Computed values

Calculations on the reaction H2Se(g) → SeH* + H* (dissociative adsorption; SeH goes to the Ga atom and H to the As atom) at two bonded surface atoms (bare Ga and bare As) on clean (110) surface of GaAs (1.35 nm² cell) with r2SCAN+rVV10 yield a transition-state interatomic distance of the Se–Ga bond made in the reaction of 2.51 Å, a transition-state interatomic distance of the H–As bond made in the reaction of 1.73 Å, a TS bond length of the Se–H bond that is cleaved of 1.94 Å and a lower limit of the transition-state imaginary frequency of 732 cm^-1.